splitting of surface-bound Mo(NH2)I4 into surface-bound Mo(NH2)I3 and one iodine adatom on the (001) face of beta-Mo2N terminated by molybdenum and nitrogen | harmonic transition-state theory on rev-vdW-DF2 (remark: this method missed its lab check on barriers; the program warned about an electronic state; close to its periodic image, so may depend on the cell's size; no saddle, as the path falls straight to the products) | log10 of the backward rate constant in s⁻¹ (300 °C, per site at unit coverages) 0.8
the reaction RhCl2* → RhCl* + Cl* on Si-terminated MnP-type RhSi(011) (axes b < a < c) | harmonic transition-state theory on optB88-vdW//rev-vdW-DF2 (remark: the same calculation in rev-vdW-DF2 missed its lab check on barriers; no saddle was found on the path) | log10 of the backward rate constant in s⁻¹ (300 °C, per site at unit coverages) 8.8
reaction of adsorbed SiH4 with adsorbed Cl to give adsorbed SiH3 and adsorbed HCl on Rh(111) pre-covered with 4.0 Cl atoms per nm², 1.01 nm² cell | harmonic transition-state theory on r2SCAN+rVV10//rev-vdW-DF2 (remark: the same calculation in rev-vdW-DF2 missed its lab check on clean surfaces' barriers; an adsorbed state may be short-lived; the saddle has no imaginary mode on a rigid slab; a lower path, on which other bonds change too, may exist; DFT didn't follow the whole path; the slab's lower magnetic state isn't used) | log10 of the backward rate constant in s⁻¹ (300 °C, per site at unit coverages) 1.5
SiICH3* dissociation into CH3* and SiI* on Mo(110) | harmonic transition-state theory on RPBE//rev-vdW-DF2 (remark: only an estimate, as no saddle converged; a reactant or product has no intact minimum) | log10 of the backward rate constant in s⁻¹ (300 °C, per site at unit coverages) 2.1
conversion of adsorbed TiI4 and adsorbed AlI3 into adsorbed AlI4 and adsorbed TiI3 on Al-terminated Al3Ti(110) | harmonic transition-state theory on r2SCAN+rVV10//rev-vdW-DF2 (remark: the same calculation in rev-vdW-DF2 missed its lab check on barriers; a pose with a barely broken bond is lower; the program warned about an electronic state; close to its periodic image, so may depend on the cell's size; only an estimate, as no saddle converged; further bonds break past the saddle) | log10 of the backward rate constant in s⁻¹ (300 °C, per site at unit coverages) 7.6
dissociation of adsorbed SiI2OC(CH3)(CHC(CH3)(O)) into adsorbed acetylacetonate (acac) and adsorbed SiI2 on the Co/Si-terminated (100) surface of CoSi, acac: acetylacetonate | harmonic transition-state theory on r2SCAN+rVV10//rev-vdW-DF2 (remark: the same calculation in rev-vdW-DF2 missed its lab check on barriers; the barrier may be too low, as DFT didn't follow the whole path; the slab's lower magnetic state isn't used) | log10 of the backward rate constant in s⁻¹ (300 °C, per site at unit coverages) 3.9
CHNH* fragmentation step giving CH* + NH* on a Ti5Si3(0001) slab with an Si/Ti mixed termination | harmonic transition-state theory on RPBE//rev-vdW-DF2 (remark: the program warned about an electronic state; its magnetic state may differ from rev-vdW-DF2's) | log10 of the backward rate constant in s⁻¹ (300 °C, per site at unit coverages) -6.1
the reaction Cu(cyclo[CH2CH2CHCHCH2CHCHCH])(hfac)* → Cu(hfac)* + cyclo[CH2CH2CHCHCH2CHCHCH]* on Al-terminated θ-CuAl2(001), hfac: hexafluoroacetylacetonate | harmonic transition-state theory on rev-vdW-DF2 (remark: this method missed its lab check on barriers; the saddle has no imaginary mode on a rigid slab; further bonds break past the saddle) | log10 of the backward rate constant in s⁻¹ (300 °C, per site at unit coverages) -3.9